[SevenNet-l3i5 (machine-learned potential)] Au3AsO6 in Cmmm: formation energy = -0.1 eV/atom
[optB88-vdW] PbAu2SiSe4 in I222 (remark: doubtful: it relaxed to a cell whose proportions differ from the given one's by over 8%): hole mass (harmonic mean over directions) = 0.564 m_e
[r2SCAN+rVV10] melilite-type Sr2MnGe2OS6, (100)-layered antiferromagnetic order: net magnetic moment = 0.0 μB/atom
[HSE12] CuAl2PTe2 in I-4m2: calculated band gap = 1.8 eV
[rVV10] C16H11IO in P1 (remark: doubtful: the cell isn't fully relaxed): hole mass (harmonic mean over directions) = 2.090 m_e
[r²SCAN] Cs2SiH6 in Fm-3m, +1% axial strain in the [001] direction: volume = 17 Å³/atom
[LDA] KNiSbBr2Cl4 in C2: net magnetic moment = 0.2 μB/atom
[HSE] ZnP2 in R3m, +1% biaxial strain in the (11-20) plane, other dimensions held: calculated band gap = 0.0 eV; vs experiment: unstrained ZnP2 (black modification (type 2)): band gap = 1.6 eV (single crystal, 2 K, from C exciton series, E parallel to c)
[evGW0@r2SCAN] SrPS4 in P-1: calculated band gap = 3.8 eV
[HSE] SrCu2O2 in I41/amd: calculated band gap = 3.3 eV; vs experiment: band gap = 3.2 eV (p-type)
[HSE] Mg2PbCl6 in P-31m: elastic constant C33 = 46.08 GPa, elastic constant C44 = 19.10 GPa, Poisson's ratio (Hill average) = 0.315, longitudinal speed of sound in a polycrystal = 4.131 km/s, transverse speed of sound in a polycrystal = 2.147 km/s, elastic Debye temperature = 243.3 K
[r²SCAN] Ni3Si in Fm-3m: volume = 10 Å³/atom